ωB97M-V/SMD//B3LYP-D4 run on HF attack on a Si(OSiH₃)₂Cl-OSiH₃ cluster representing SiO₂ with Si–O bond rupture in aqueous medium, 3 further explicit waters, etchant at 1 mol/L, associative path (remark: this method missed its lab check) finished: relative electronic energy of the pre-reactive complex (separated reactants set to zero) = -27.2 kJ mol⁻¹, E_elec rel. to isolated reactants (TS1, Si-F formation, 2 × H transfer) = -17.4 kJ mol⁻¹, electronic energy of formation of the first intermediate (adduct) from the isolated reactants = -41.1 kJ mol⁻¹, electronic energy of the second transition state (hydrogen transfer) with respect to the isolated reactants = -22.5 kJ mol⁻¹, ΔE_el of the Si–O bond-breaking transition state TS3 vs. separated reactants = -17.8 kJ mol⁻¹, electronic energy of the product complex relative to the isolated reactants = -28.3 kJ mol⁻¹
rev-vdW-DF2 run on cyclic C(CH₂CH₃)CH₂CH₂CH₂CH₂CH adsorbed on the Ru(101̄5) surface finished: shortest H–Ru bond length between adsorbate and surface = 1.80 Å, shortest C–Ru bond length between adsorbate and surface = 2.14 Å, maximum C-C bond length within the adsorbate = 1.53 Å, internal C-H bond length of the adsorbate = 1.21 Å
DFT-LDA run on polar o-HfO₂ with 9.38% of the cations replaced by Ni and 4.69% of the O sites left vacant as compensation, stress-free, one quasi-random Hf29Ni3O61 cell, uniform polarization reversal through the tetragonal structure (remark: not checked against measurements; an electronic state is unsure) finished: relative energy of the reversed state (initial state = 0, dopants not redistributed) = 22.5 meV per formula unit
r2SCAN meta-GGA run on C at the asymmetric 35.4° grain boundary (1 -4 1)/(-11 -4 5) (Σ27) in fcc Cu, lowest arrangement found, 9.83 solute atoms per nm² (remark: the solute changed the boundary's structure; a lower structure may exist) finished: nearest-neighbor C-Cu distance (shortest) = 1.96 Å, mean Bader charge Q_B per C impurity atom = -0.36 e, mean Voronoi volume V_Vor per C impurity atom = 7.4 Å^3
r2SCAN+rVV10//rev-vdW-DF2 run on CHCHNH* on NiSi(010) (Ni/Si termination, cell with b < a < c) (remark: the same calculation in rev-vdW-DF2 missed its lab check) finished: E_form (ref. CH₄(g), NH₃(g), H₂(g)) = 1.46 eV
rev-vdW-DF2 on r2SCAN+rVV10 geometries run on MgAl₂O₄ (amorphous), reaction Al-O + H2O → Al-OH + H-O of one molecule with one Al-O bond, at one 1.91 Å bond picked as typical, with the attacked Al bonded to 6 O, and the leaving O to 3 Al and 1 Mg at angles of 91°, 95° and 166° to the bond (remark: barely checked against measurements; a learned potential made the glass; other bonds change too; probably about 0.2 eV too low, to judge by coupled cluster on molecules; the search is unsure in glasses with a metal; includes the molecule's move from another atom, where it may react more easily) finished: barrier to reaction from the molecule's energetically most favourable state beside the bond = 2.51 eV
r2SCAN + SOC run on Li₃In₂ in #166, r2SCAN structure finished: (ρ₀λ)_a, constant mean free path = 15.7 ×10⁻¹⁶ Ω m², (ρ₀λ)_c, constant mean free path = 22.3 ×10⁻¹⁶ Ω m², resistivity scaling figure of merit ρλ (constant-λ approximation, from orientation-averaged σ) = 17.4 ×10⁻¹⁶ Ω m²
PBEsol ΔSCF on r2SCAN+rVV10 geometries run on dried amorphous SiO2, with strained, exposed Si and 1.4 free OH per nm², Al atom (bonded to 3 Cl, and to O of the surface) of intact adsorbed AlCl3, coverage 0.69 per nm² (remark: not checked against measurements; one small patch, and a learned potential made the glass; the surface is metastable, as it has a lower form; at best metastable, as a reacted form is lower) finished: Al 2p3/2 binding energy shift relative to Al bonded to 3 Cl in gas-phase AlCl₃ = -1.84 eV
transition-state theory on rev-vdW-DF2//r2SCAN+rVV10 run on hydroxylated monoclinic ZrO₂ (1̄11) surface with a bridging OH density of 4.5 nm⁻², reaction O-[C3H9Si]* + MoCl5 → O-MoCl4* + [C3H9Si]Cl at a full inhibitor layer of (dimethylamino)trimethylsilane (bound by SiMe3(NMe2) + H* → SiC3H9* + C2H7N; 3.0 per nm²), 1.33 nm² cell, gas at 10 Pa (remark: not checked against measurements; a higher saddle may lie on the way; a surface atom is drawn up, over an unknown barrier; an unconfirmed saddle; other bonds change too; with estimated vibrations) finished: k_B T² d ln k/dT for the reaction from the adsorbed state at 400 °C = 0.65 eV, log10[k(400 °C)/s⁻¹] for the adsorbed precursor state reacting = 7.2, base-10 logarithm of the reverse rate coefficient in s⁻¹ at 400 °C = 0.3, log10 of the reactive sticking coefficient at 400 °C = -7.7
rev-vdW-DF2 run on ZrCl2 adsorbed on Si-terminated ZrSi2(021) (axes c < a < b) finished: net adsorbate charge (Bader partitioning of the electron density) = 0.39 e, adsorbate-induced work function change, one adsorbate per 0.92 nm² = 0.37 eV, wavenumber of the stiffest harmonic adsorbate mode = 370 cm^-1
r2SCAN meta-GGA run on a-InGaZnO₄ (cooling rate 3 K/ps), O atom (bonded to 1 In and 1 Ga; to 1 In, 1 Ga and 1 Zn without the defect; 2.99 Å from the defect) at an O vacancy holding two H (charge 0; as two H on metals; the missing O was bonded to 2 In and 1 Zn; nearest metals In at 2.0 Å, In at 2.1 Å, Zn at 2.2 Å, Ga at 2.9 Å and Zn at 3.3 Å) (remark: such values missed their lab check; a learned potential made the glass) finished: ¹⁷O quadrupolar coupling constant C_Q = 5.15 MHz, electric-field-gradient (EFG) asymmetry η = 0.37
DFT-LDA run on a bilayer of α-In2Se3 (fourfold side down) on α-In2Se3 (fourfold side up) midway between AcBbA BcCaB and AcBbA CaAbC stacking, at -2% biaxial strain, sites lettered from the bottom, anions in capitals (remark: not checked against measurements; a layer's own planes slip at some shifts, so it may keep its form only by symmetry) finished: E − E(AcBbA BcCaB) = 18.49 meV per unit cell, interlayer distance between facing atomic planes = 3.078 Å